Calculations on a Ge_As center in Cu4SbAs in P4mm, tetragonal (site fraction 1/4) with PBE yield a substitution energy of 0.10 eV.
Calculations on the (100) surface of D022 TaGa3 (t_film = 9.5 Å) with PBEsol yield a work function of 4.51 eV.
Calculations on the (001) surface of Ta4InTe4Se4 in F-43m, cubic (t_film = 11.2 Å) with r2SCAN yield a surface energy of 0.21 J/m².
With revPBE, we obtain for the yttrium aluminum scandium nitride Y2AlSc4N7 in C2/m, monoclinic (remark: doubtful: it includes the strain energy of another functional's geometry) an energy of mixing from Y3Sc4N7 and Al3Sc4N7 in the C2/m structure of 55.99 meV/atom.